{"compound": "ZrSnO4", "space_group": "Cmmm", "system": "interstitial F", "method": "r2SCAN, against HSE06's band edges", "defect donor level below the conduction band edge [eV]": 1.98, "trap depth of the deepest defect level, relative to the nearest band edge [eV]": 1.92, "acceptor level above the VBM [eV]": 1.92}